DFT results

Compound	Space group	observed	Method	Remark	Result
InMg$_3$	P6$_3$/mmc	-	r²SCAN	-	pressure coefficient of the highest-frequency mode 9.4 cm-1/GPa; −d ln ω$_{max}$/d ln V 1.65; γ$_{min}$ for phonon modes with ω ≥ 50 cm-1 1.3; bulk modulus B 44 GPa
NaHSeO$_4$	P2$_1$/c	-	r²SCAN	-	pressure coefficient of the highest-frequency mode -37.6 cm-1/GPa; −d ln ω$_{max}$/d ln V -0.34; γ$_{min}$ for phonon modes with ω ≥ 50 cm-1 -0.39; bulk modulus B 28 GPa
MgCuAl2	Cmcm	-	r²SCAN	-	pressure coefficient of the highest-frequency mode 5.4 cm-1/GPa; −d ln ω$_{max}$/d ln V 1.40; γ$_{min}$ for phonon modes with ω ≥ 50 cm-1 1.21; bulk modulus B 87 GPa
Mn5Si3-type Y$_5$Si$_3$	-	-	r²SCAN	-	pressure coefficient of the highest-frequency mode 5.3 cm-1/GPa; −d ln ω$_{max}$/d ln V 1.38; γ$_{min}$ for phonon modes with ω ≥ 50 cm-1 0.6; bulk modulus B 75 GPa
Sn$_2$Ag$_2$Sr	I4/mmm	-	r²SCAN	-	pressure coefficient of the highest-frequency mode 6.4 cm-1/GPa; −d ln ω$_{max}$/d ln V 2.11; γ$_{min}$ for phonon modes with ω ≥ 50 cm-1 1.8; bulk modulus B 56 GPa
orthorhombic perovskite InYO$_3$	-	-	r²SCAN	-	pressure coefficient of the highest-frequency mode 4.2 cm-1/GPa; −d ln ω$_{max}$/d ln V 1.06; bulk modulus B 159 GPa
Ir$_3$Fe	Pm$\bar{3}$m	-	r²SCAN	-	pressure coefficient of the highest-frequency mode 1.9 cm-1/GPa; −d ln ω$_{max}$/d ln V 3.15; γ$_{min}$ for phonon modes with ω ≥ 50 cm-1 3.15; bulk modulus B 305 GPa
Cd$_2$OSe	I$\bar{4}$2d	-	r²SCAN	-	pressure coefficient of the highest-frequency mode 10.0 cm-1/GPa; −d ln ω$_{max}$/d ln V 1.76; γ$_{min}$ for phonon modes with ω ≥ 50 cm-1 -0.8; bulk modulus B 75 GPa
Bi$_2$Ba$_3$O$_6$	I4/mmm	-	r²SCAN	-	pressure coefficient of the highest-frequency mode 4.3 cm-1/GPa; −d ln ω$_{max}$/d ln V 0.58; γ$_{min}$ for phonon modes with ω ≥ 50 cm-1 0.54; bulk modulus B 78 GPa
AlZnGd$_3$S$_7$	P6$_3$	-	r²SCAN	-	pressure coefficient of the highest-frequency mode 8.4 cm-1/GPa; −d ln ω$_{max}$/d ln V 1.03; γ$_{min}$ for phonon modes with ω ≥ 50 cm-1 -0.09; bulk modulus B 57 GPa
VCa$_5$O$_6$	C2/m	-	r2SCAN+U	-	pressure coefficient of the highest-frequency mode 4.4 cm-1/GPa; −d ln ω$_{max}$/d ln V 1.10; γ$_{min}$ for phonon modes with ω ≥ 50 cm-1 0.69; bulk modulus B 125 GPa
hcp Y	P63/mmc	bulk modulus 41.2 GPa (hexagonal)	r²SCAN	-	pressure coefficient of the highest-frequency mode 6.2 cm-1/GPa; −d ln ω$_{max}$/d ln V 2.00; γ$_{min}$ for phonon modes with ω ≥ 50 cm-1 0.5; bulk modulus B 41 GPa
CaGa	Cmcm	-	r²SCAN	-	pressure coefficient of the highest-frequency mode 8.5 cm-1/GPa; −d ln ω$_{max}$/d ln V 1.44; γ$_{min}$ for phonon modes with ω ≥ 50 cm-1 0.5; bulk modulus B 36 GPa
CaMgSn	Pnma	-	r²SCAN	-	pressure coefficient of the highest-frequency mode 7.7 cm-1/GPa; −d ln ω$_{max}$/d ln V 1.35; γ$_{min}$ for phonon modes with ω ≥ 50 cm-1 0.5; bulk modulus B 44 GPa
ZnSrBaN$_2$	I4mm	-	r²SCAN	-	pressure coefficient of the highest-frequency mode 7.1 cm-1/GPa; −d ln ω$_{max}$/d ln V 0.66; γ$_{min}$ for phonon modes with ω ≥ 50 cm-1 -0.4; bulk modulus B 62 GPa
Sn(SCN)F	Pnma	-	r2SCAN+rVV10	-	pressure coefficient of the highest-frequency mode 6.5 cm-1/GPa; −d ln ω$_{max}$/d ln V 0.05; γ$_{min}$ for phonon modes with ω ≥ 50 cm-1 -0.3; bulk modulus B 16 GPa
Ag$_2$La	Imma	-	r²SCAN	-	pressure coefficient of the highest-frequency mode 2.9 cm-1/GPa; −d ln ω$_{max}$/d ln V 1.10; γ$_{min}$ for phonon modes with ω ≥ 50 cm-1 0.1; bulk modulus B 57 GPa
cubic BaSnO3	Pm-3m	bulk modulus 146 GPa (cubic, ceramic)	r²SCAN	-	pressure coefficient of the highest-frequency mode 9.3 cm-1/GPa; −d ln ω$_{max}$/d ln V 2.40; γ$_{min}$ for phonon modes with ω ≥ 50 cm-1 1.0; bulk modulus B 158 GPa
tetragonal Cd4 S2 Se1 Te1	I-42m	-	r2SCAN+rVV10	-	pressure coefficient of the highest-frequency mode 8.2 cm-1/GPa; −d ln ω$_{max}$/d ln V 1.65; γ$_{min}$ for phonon modes with ω ≥ 50 cm-1 -1.3; bulk modulus B 55 GPa
NiGe	P6$_3$/mmc	-	r²SCAN	-	pressure coefficient of the highest-frequency mode 3.9 cm-1/GPa; −d ln ω$_{max}$/d ln V 1.87; γ$_{min}$ for phonon modes with ω ≥ 50 cm-1 1.87; bulk modulus B 154 GPa
Lu$_2$Ge$_2$O$_7$	P4$_1$2$_1$2	-	r²SCAN	-	pressure coefficient of the highest-frequency mode 4.0 cm-1/GPa; −d ln ω$_{max}$/d ln V 0.71; γ$_{min}$ for phonon modes with ω ≥ 50 cm-1 -2.0; bulk modulus B 157 GPa
TiSe2	R-3m	-	r2SCAN+rVV10	In frozen waves, with the same functional and other k-points, the mode nearest to the one at 123 cm⁻¹ lies at 134, so that frequency is doubtful	pressure coefficient of the highest-frequency mode 2.4 cm-1/GPa; −d ln ω$_{max}$/d ln V 0.19; γ$_{min}$ for phonon modes with ω ≥ 50 cm-1 0.19; bulk modulus B 24 GPa
Zn$_2$Nb$_4$C	Fd$\bar{3}$m	-	r²SCAN	-	pressure coefficient of the highest-frequency mode 4.7 cm-1/GPa; −d ln ω$_{max}$/d ln V 1.57; γ$_{min}$ for phonon modes with ω ≥ 50 cm-1 0.7; bulk modulus B 198 GPa
ordered Sn$_{0.75}$Ge$_{0.25}$	P$\bar{4}$m2	-	r²SCAN	-	pressure coefficient of the highest-frequency mode 5.2 cm-1/GPa; −d ln ω$_{max}$/d ln V 1.17; γ$_{min}$ for phonon modes with ω ≥ 50 cm-1 1.17; bulk modulus B 48 GPa